- InCo3N [Pm-3m], in the unit cell of Co3PdN: GGA-PBEsol magnetic moment per atom 0.48 μ_B/atom